Computed values

* Sc3AlGaN5 (Imm2), +1.5% biaxial strain in the (010) plane: PBE lattice constant a 3.137 Å, lattice constant b 4.410 Å, lattice constant c 15.57 Å, density 4.649 g/cm³, mean distance to the nearest neighbour 2.162 Å, shortest distance from Ga to its first shell of neighbours 2.127 Å
* Fe₆CoPt (P4/mmm), +1% biaxial strain in the (001) plane: PBEsol lattice constant a 4.083 Å, lattice constant c 5.688 Å, density 10.32 g/cm³, mean distance to the nearest neighbour 2.467 Å, shortest distance from Co to its first shell of neighbours 2.446 Å, longest distance from Co to its first shell of neighbours 2.446 Å
* NbTi₃Si₄ (Pmmm), +1.5% biaxial strain in the (100) plane: PBE lattice constant a 3.538 Å, lattice constant b 4.471 Å, lattice constant c 7.696 Å, density 4.759 g/cm³, mean distance to the nearest neighbour 2.606 Å, shortest distance from Si to its first shell of neighbours 2.589 Å
* PtNiGe₂ (P2₁/m), -0.5% biaxial strain in the (001) plane: PBE lattice constant a 5.492 Å, lattice constant b 3.624 Å, lattice constant c 6.143 Å, density 10.84 g/cm³, mean distance to the nearest neighbour 2.419 Å, shortest distance from Ge to its first shell of neighbours 2.355 Å